DFT results

Cs2PbSbH (space group P21/m), (010) surface, 11.6 Å film by PET-MAD-S 1.6 (machine-learned potential) => surface energy per unit area 0.3 J m⁻²